Calculated properties

4H-silicon carbide, chlorine replacing carbon, 4H polytype, charge +1, Cs symmetry, atom: the defect's Cl, with 4 Si as neighbours by RPBE at r2SCAN's lattice (remark: the ground state's spin is unsure) -> highest local vibrational mode (LVM) frequency with only this atom allowed to move (96-site supercell, single-k-point sampling) 282 cm-1
cubic Sc2O3 [Ia-3], F on O's site next to interstitial H, charge -1, C1 symmetry, atom: the defect's F, with 4 Sc and 1 O as neighbours by r²SCAN -> Einstein wavenumber ν̃_E in the stiffest direction with the remaining atoms held fixed 361 cm-1, Einstein-oscillator wavenumber ν̃_E for one atom vibrating along its second-stiffest axis in an otherwise rigid lattice 298 cm-1, Einstein-oscillator wavenumber ν̃_E for one atom vibrating along its axis of smallest force constant in an otherwise rigid lattice 208 cm-1
zinc-blende GaAs [F-43m], Mg on Ga's site next to interstitial Li, charge 0, C2v symmetry, atom: the defect's Mg, with 4 As and 1 Li as neighbours by r²SCAN -> Einstein wavenumber ν̃_E in the stiffest direction with the remaining atoms held fixed 315 cm-1, Einstein-oscillator wavenumber ν̃_E for one atom vibrating along its second-stiffest axis in an otherwise rigid lattice 308 cm-1, Einstein-oscillator wavenumber ν̃_E for one atom vibrating along its axis of smallest force constant in an otherwise rigid lattice 261 cm-1
wurtzite gallium nitride, complex formed by aluminum replacing gallium and a native nitrogen interstitial, charge +3, C3v symmetry, atom: the defect's N, with 1 N and 1 Al as neighbours by r²SCAN -> Einstein wavenumber ν̃_E in the stiffest direction with the remaining atoms held fixed 1553 cm-1, Einstein-oscillator wavenumber ν̃_E for one atom vibrating along its second-stiffest axis in an otherwise rigid lattice 343 cm-1, Einstein-oscillator wavenumber ν̃_E for one atom vibrating along its axis of smallest force constant in an otherwise rigid lattice 341 cm-1